r2SCAN+rVV10 run on Cu1 Pd1 Se2 (C2/m, no. 12) finished: magnetic moment per atom = 0.00 μ_B/atom
r2SCAN meta-GGA run on Pd2 Pt3 Sr1 (P6/mmm, no. 191) finished: magnetic moment per atom = 0.00 μ_B/atom
r2SCAN meta-GGA run on Al7 O48 Rh1 Y24 (P1, no. 1) (remark: the magnetic order is undecided) finished: magnetic moment per atom = 0.03 μ_B/atom
HSE06 hybrid DFT run on As4 Cd2 Ge1 Si1 (I4̄, no. 82) finished: magnetic moment per atom = 0.00 μ_B/atom
r2SCAN meta-GGA run on AlB2-type WB₂ finished: magnetic moment per atom = 0.00 μ_B/atom
HSEsol run on As1 Mg1 P1 Sn1 (I2₁2₁2₁, no. 24) finished: magnetic moment per atom = 0.00 μ_B/atom
r2SCAN meta-GGA run on Bi12NiIn3O28 (P1) (remark: the magnetic order is undecided) finished: magnetic moment per atom = 0.02 μ_B/atom
r2SCANh run on Mg1 Nb16 O32 Sr7 (Cm, no. 8) finished: magnetic moment per atom = 0.00 μ_B/atom
r2SCAN+U+rVV10 run on Bi1 Cr8 F48 Mg3 (P1, no. 1) (remark: the magnetic order is undecided) finished: magnetic moment per atom = 0.15 μ_B/atom
r2SCAN meta-GGA run on Bi1 Pd6 Zn1 (P4/mmm, no. 123) finished: magnetic moment per atom = 0.00 μ_B/atom
HSE06 hybrid DFT run on Au1 Cr7 Mn16 O32 (P1̄, no. 2) (remark: the magnetic order is undecided) finished: magnetic moment per atom = 0.05 μ_B/atom
DFT (PBEsol) run on C1 N1 Zr4 (Imma, no. 74) (remark: the magnetic order is undecided) finished: magnetic moment per atom = 0.05 μ_B/atom
r2SCAN meta-GGA run on WC-type ZrSe (P6̄m2, no. 187) finished: magnetic moment per atom = 0.00 μ_B/atom
r2SCAN+rVV10 run on rock-salt EuO finished: magnetic moment per atom = 3.48 μ_B/atom [experimental value: saturation moment per atom 3.5 μB (rock salt, low-temperature limit)]
DFT (PBEsol) run on Al2 Ge1 Mg1 N4 (I4̄2m, no. 121) finished: magnetic moment per atom = 0.00 μ_B/atom
r2SCAN meta-GGA run on Mg2Co3Si (P63/mmc) finished: magnetic moment per atom = 0.00 μ_B/atom
r2SCAN+U run on Ag1 Ce1 O12 P4 (P2₁/c, no. 14) (remark: the magnetic order is undecided) finished: magnetic moment per atom = 0.06 μ_B/atom
r2SCAN+rVV10 run on SrGdBi (P4/nmm) (remark: the magnetic order is undecided) finished: magnetic moment per atom = 2.88 μ_B/atom
r2SCAN meta-GGA run on CuHg2InS4 (Pmn21) finished: magnetic moment per atom = 0.00 μ_B/atom
r2SCAN meta-GGA run on Au1 Sn3 Sr1 (I4mm, no. 107) finished: magnetic moment per atom = 0.00 μ_B/atom
r2SCAN meta-GGA run on PmPd2Au4 (I4/mmm) (remark: 4f moments left out) finished: magnetic moment per atom = 0.00 μ_B/atom
r2SCAN meta-GGA run on N5 Y4 Zr1 (Immm, no. 71) finished: magnetic moment per atom = 0.00 μ_B/atom
r2SCAN meta-GGA run on Co2 Ga3 Ho1 (Cmcm, no. 63) (remark: 4f moments left out) finished: magnetic moment per atom = 0.00 μ_B/atom
r2SCAN+rVV10 run on I1 La4 Ru2 (R3̄m, no. 166) finished: magnetic moment per atom = 0.00 μ_B/atom
r2SCAN meta-GGA run on Ag1 F6 Lu1 Rb2 (I4/m, no. 87) finished: magnetic moment per atom = 0.00 μ_B/atom
r2SCANh run on As16 P16 Pb1 Si16 Zn15 (C2, no. 5) finished: magnetic moment per atom = 0.00 μ_B/atom
r2SCAN meta-GGA run on Ru5 V4 Zn1 (P4/mmm, no. 123) (remark: the magnetic order is undecided) finished: magnetic moment per atom = 0.15 μ_B/atom
r2SCAN+rVV10 run on Cd1 Cs1 P1 (P4/nmm, no. 129) finished: magnetic moment per atom = 0.00 μ_B/atom
HSE06 hybrid DFT run on monoclinic Sr₂ScSbO₆ finished: magnetic moment per atom = 0.00 μ_B/atom
r2SCAN meta-GGA run on Ba2 In2 Sb3 (C2/m, no. 12) finished: magnetic moment per atom = 0.00 μ_B/atom
r2SCAN+U run on Cr3 Li4 Nb2 O16 Ti3 (Cm, no. 8) (remark: the magnetic order is undecided) finished: magnetic moment per atom = 0.14 μ_B/atom
r2SCANh run on Al8 As8 Ga7 Lu1 P8 (P1, no. 1) finished: magnetic moment per atom = 0.00 μ_B/atom